DFT results

When monoclinic In2BaTeSe3 in C2 ((100) in-plane biaxial strain of -1%) is calculated with rev-vdW-DF2, the atomic volume is 33.3 Å³ per atom.
When tetragonal MgSrO2 in P4/nmm is calculated with AM05, the atomic volume is 13.7 Å³ per atom.